First-principles data

## Ga4CO4 in I-4
HSE06 results
softest optical mode frequency at q = 0 (negative if unstable): 160.6 cm⁻¹

## ScZrP2 in R-3m
TM results
near-Fermi-level density of states (DOS, window half-width ≈ 0.2 eV): 0.373 states/eV per atom
average Fermi velocity: 6.437 10⁵ m/s

## Ti3Mo2Pt in P4/mmm, at 4 GPa
PBEsol+SOC results
near-Fermi-level density of states (DOS, window half-width ≈ 0.2 eV): 0.992 states/eV per atom

## kesterite-type Cu2ZnGeTe4
optPBE-vdW results
remark: without LO-TO splitting
ω_max(Γ): 199 cm⁻¹

## RbPbSbCl6 in P312
PBEsol+D3 results
remark: doubtful: it relaxed to a cell whose proportions differ from the given one's by over 8%
E_form: -1.43 eV atom⁻¹

## Mg2HgZn5Se8 in P3m1, +3% uniaxial strain along [11-20]
HSE06 results
unit-cell edge length a: 4.103 Å
c-axis length: 26.86 Å
theoretical density: 5.019 g cm⁻³
mean nearest-neighbor separation: 2.500 Å
minimum first-shell distance around Hg: 2.630 Å
longest Hg bond length in the first coordination shell: 2.642 Å

## Hf2Ge in I4/mcm, +3% shear strain between [001] and [110]
PBEsol results
softest optical mode frequency at q = 0 (negative if unstable): 93.89 cm⁻¹

## NbIrSi in F-43m, on the lattice of NbCoSi
r2SCAN results
mean nearest-neighbor separation: 2.423 Å
⟨dNN⟩ (Ir site, 8-fold coordination): 2.423 Å

## HfPt2 in I4/mmm
BLYP results
E_form: -1.12 eV atom⁻¹

## BaSrB2Se5 in P1, on the lattice of BaSrB2S5
r2SCAN results
static εr: 8.3

## Li6S2Se in I4/mmm, -0.75% biaxial strain in the (001) plane
MN12-SX results
computed minimum direct band gap: 4.219 eV

## CrB3 in R-3m, on the lattice of ReB3
LDA results
remark: doubtful: the average over energy may be far from the value at the Fermi level itself, and can even change the other way
near-Fermi-level density of states (DOS, window half-width ≈ 0.2 eV): 0.387 states/eV per atom